AlH2(CH3) on Al-terminated NiAl(100) was studied in detailed balance with unit sticking on rev-vdW-DF2 (remark: this method missed its lab check on binding energies), where its log10 of the desorption rate constant in s⁻¹ (200 °C) equals -11.5, its log10 of the desorption rate constant in s⁻¹ (300 °C) equals -6.6 and its log10 of the desorption rate constant in s⁻¹ (400 °C) equals -3.2.
CH3C(CH2)OH adsorbed on Al/Ru-terminated RuAl(110) was studied in detailed balance with unit sticking on optB88-vdW//rev-vdW-DF2 (remark: the same calculation in rev-vdW-DF2 missed its lab check on binding energies), where its log10 of the desorption rate constant in s⁻¹ (200 °C) equals 4.3, its log10 of the desorption rate constant in s⁻¹ (300 °C) equals 6.7 and its log10 of the desorption rate constant in s⁻¹ (400 °C) equals 8.3.
cyclo[C(CH2)CHCHCHCH] adsorbed on Si-terminated ZrSi2(021) (axes c < a < b) was studied in detailed balance with unit sticking on r²SCAN+rVV10//rev-vdW-DF2 (remark: the same calculation in rev-vdW-DF2 missed its lab check on binding energies), where its log10 of the desorption rate constant in s⁻¹ (200 °C) equals -9.4, its log10 of the desorption rate constant in s⁻¹ (300 °C) equals -4.6 and its log10 of the desorption rate constant in s⁻¹ (400 °C) equals -1.3.
Within detailed balance with unit sticking on RPBE//rev-vdW-DF2, Cu(dmap)2 adsorbed on Al/Cu-terminated η2-CuAl(001) (axes b < c < a) (dmap: 1-dimethylamino-2-propoxide) (remark: the same calculation in rev-vdW-DF2 missed its lab check on binding energies) is found to have a log10 of the desorption rate constant in s⁻¹ (200 °C) of -8.4, a log10 of the desorption rate constant in s⁻¹ (300 °C) of -3.5 and a log10 of the desorption rate constant in s⁻¹ (400 °C) of -0.1.
HCHO on Al-terminated Ni2Al3(10-11) was studied in detailed balance with unit sticking on rev-vdW-DF2 (remark: this method missed its lab check on binding energies), where its log10 of the desorption rate constant in s⁻¹ (200 °C) equals -9.5, its log10 of the desorption rate constant in s⁻¹ (300 °C) equals -4.8 and its log10 of the desorption rate constant in s⁻¹ (400 °C) equals -1.6.
CH2CHCCH adsorbed on the Ir (100) facet was studied in detailed balance with unit sticking on optB88-vdW//rev-vdW-DF2 (remark: the same calculation in rev-vdW-DF2 missed its lab check on binding energies), where its log10 of the desorption rate constant in s⁻¹ (200 °C) equals -25.7, its log10 of the desorption rate constant in s⁻¹ (300 °C) equals -17.8 and its log10 of the desorption rate constant in s⁻¹ (400 °C) equals -12.3.
adsorbed Rh(C2H4)2(acac) on the rhodium (100) surface (acac: acetylacetonate) was studied in detailed balance with unit sticking on optB88-vdW//rev-vdW-DF2 (remark: the same calculation in rev-vdW-DF2 missed its lab check on binding energies), where its log10 of the desorption rate constant in s⁻¹ (200 °C) equals -12.1, its log10 of the desorption rate constant in s⁻¹ (300 °C) equals -6.5 and its log10 of the desorption rate constant in s⁻¹ (400 °C) equals -2.6.
Within detailed balance with unit sticking on rev-vdW-DF2, MoH2Cp2 adsorbed on Mo(110) (remark: this method missed its lab check on binding energies; an adsorbate's ring lies on the surface, and has nearly left its metal; some starts fell apart, so it may be short-lived) is found to have a log10 of the desorption rate constant in s⁻¹ (200 °C) of -32.6, a log10 of the desorption rate constant in s⁻¹ (300 °C) of -23.8 and a log10 of the desorption rate constant in s⁻¹ (400 °C) of -17.7.
SiH2Br2 on Si-terminated Mo5Si3(110) was studied in detailed balance with unit sticking on rev-vdW-DF2 (remark: this method missed its lab check on binding energies), where its log10 of the desorption rate constant in s⁻¹ (200 °C) equals 1.4, its log10 of the desorption rate constant in s⁻¹ (300 °C) equals 4.0 and its log10 of the desorption rate constant in s⁻¹ (400 °C) equals 5.9.
SiCl3OC(CH3)(CHC(CH3)(O)) adsorbed on Sc/Si-terminated ScSi(010) (axes c < a < b) was studied in detailed balance with unit sticking on rev-vdW-DF2 (remark: this method missed its lab check on binding energies; a lower, chelated state may have been missed), where its log10 of the desorption rate constant in s⁻¹ (200 °C) equals -16.7, its log10 of the desorption rate constant in s⁻¹ (300 °C) equals -10.5 and its log10 of the desorption rate constant in s⁻¹ (400 °C) equals -6.2.
Within detailed balance with unit sticking on r²SCAN+rVV10//rev-vdW-DF2, Al(acac)Cl2 adsorbed on Al/Cu-terminated θ-CuAl2(101) (acac: acetylacetonate) (remark: the same calculation in rev-vdW-DF2 missed its lab check on binding energies; some starts fell apart, so it may be short-lived) is found to have a log10 of the desorption rate constant in s⁻¹ (200 °C) of 6.8, a log10 of the desorption rate constant in s⁻¹ (300 °C) of 9.0 and a log10 of the desorption rate constant in s⁻¹ (400 °C) of 10.5.
CH3NH2 on Al-terminated D0₂₃-ZrAl3(110) was studied in detailed balance with unit sticking on r²SCAN+rVV10//rev-vdW-DF2 (remark: the same calculation in rev-vdW-DF2 missed its lab check on binding energies), where its log10 of the desorption rate constant in s⁻¹ (200 °C) equals 4.1, its log10 of the desorption rate constant in s⁻¹ (300 °C) equals 6.2 and its log10 of the desorption rate constant in s⁻¹ (400 °C) equals 7.7.